First-principles data

C interstitial at the (101) twin boundary of C54-type TiSi2, solute coverage of one atom per 0.80 nm², a < b < c setting by PBEsol (remark: not checked against measurements) => segregation energy at the most stable site, relative to an interstitial site in bulk TiSi2 (negative = favourable) -0.94 eV
interstitial B at the coincidence interface of C54 TiSi2(001) with Ta-terminated WC-type TaN(0001), a single solute atom per 1.38 nm², 7:19 in-plane cell ratio, misoriented by 4.2°, TaN strained -1.2%/-1.8%, shortest axis taken as a and longest as c by RPBE (remark: not checked against measurements; an idealized interface, with no sites tried inside the TaN) => segregation energy at the most stable site, relative to an interstitial site in bulk TiSi2 (negative = favourable) -1.06 eV
interstitial N at the coincidence interface of C54 TiSi2(001) with two sheets of graphene, one solute atom per 0.59 nm², matched at 1:4 surface cells, rotated by 0.1°, graphene strained by -2.8% and -3.4%, with a the shortest axis and c the longest by RPBE+D4 (remark: not checked against measurements; an idealized interface, with no sites tried inside the graphene) => segregation energy at the most stable site, relative to an interstitial site in bulk TiSi2 (negative = favourable) -1.93 eV
interstitial N at the coincidence interface of C54 TiSi2(001) with Ru(0001), one solute per 0.79 nm² of interface, 1:3 commensurate surface cells, twist angle 29.9°, in-plane strains of 2% and 1.4% in Ru, axes chosen so that a < b < c by PBEsol (remark: not checked against measurements; an idealized interface, with no sites tried inside the Ru) => segregation energy at the most stable site, relative to an interstitial site in bulk TiSi2 (negative = favourable) -0.32 eV